Calculated properties

Task: estimate the HSE06@PBE result for InGaAl2P4 (space group Cm).
Answer: theoretical bandgap 2.14 eV

Q: What does PET-OMat-S (machine-learned potential) give for Ag3In (space group Pm-3m) (on the lattice of Cd3In) (remark: without LO-TO splitting)?
A: The ω_max(Γ) is 57 1/cm.

Q: What does PET-OMAD-S (machine-learned potential) give for LiGe2C4 (space group Amm2) (remark: doubtful: it relaxed to a cell whose proportions differ from the given one's by over 8%)?
A: The formation enthalpy is 0.59 eV/atom.

Q: What does r²SCAN give for SrCaHf2O6 (space group Cmmm)?
A: The theoretical min. direct gap is 4.288 eV.

Task: estimate the LDA result for CuPH4 (space group Cmmm) (at 4 GPa).
Answer: average volume per atom 7.4 Å3/atom

Task: estimate the MACE-MPA-0 (machine-learned potential) result for Ba3HfSn2O9 (space group Cmmm) (remark: without LO-TO splitting).
Answer: ω_max(Γ) 690 1/cm

Q: What does GGA-PBEsol give for a freestanding sheet of GeScSbTe4 (remark: doubtful)?
A: The CBM depth below vacuum is 3.49 eV.

Q: What does GGA-PBE give for Ga3AlO6 (space group Cm) (at 4 GPa)?
A: The directional harmonic mean hole mass ⟨1/m_h*⟩⁻¹ is 3.944 m₀.

Q: What does SevenNet-l3i5 (machine-learned potential) give for SnGeSi (space group C2/m) (+1% biaxial strain in the (001) plane)?
A: The elastic strain energy is 1.408 meV atom⁻¹ and the average in-plane stress (σ_xx + σ_yy)/2 (tensile > 0) is 0.875 GPa.

Task: estimate the r²SCAN result for SrAlSn (space group P63/mmc) (on the lattice of SrGaSn) (remark: without LO-TO splitting).
Answer: ω_max(Γ) 302 1/cm

Task: estimate the optB88-vdW result for In4N3P (space group P-43m).
Answer: average volume per atom 18.3 Å3/atom

Task: estimate the PW91 result for CoNi3GeSi3 (space group Pm).
Answer: mean density of states in a window of roughly ±0.2 eV centred on E_F 0.275 states/eV per atom